DFT results

Formula, Symmetry, Method, Density ρ [g/cm^3], Formation energy with respect to competing phases [meV/atom]
Ni5ZrO4(BO3)2, Pnma, r2SCAN+U, 5.33, 3